## antipolar o-ZrO₂ (010) film (Pbca, freestanding, 6 cation layers thick), Miller indices referred to a 10.1 × 5.3 × 5.1 Å cell, 2 HF adsorbed per 51 Å² surface cell on each side
r2SCAN+rVV10 results
remark: not checked against measurements
mean bond length in cation layer 1 (counted from the surface, mean of both faces): 2.112 Å
mean bond length in cation layer 2 (counted from the surface, mean of both faces): 2.148 Å
mean bond length in cation layer 3 (counted from the surface, mean of both faces): 2.150 Å

## HCOO adsorbed on Mo(321) with a precoverage of 3.0 (CH₃)₃CN nm⁻², surface cell area 1.67 nm²
rev-vdW-DF2 results
remark: this method missed its lab check on clean surfaces; the layer rearranges into a higher form than its reference, and a lower one may exist; the layer has a lower arrangement that the search missed; the search may have missed a lower arrangement of the layer
formation energy (against H2O(g), CH4(g) and H2(g)): -0.28 eV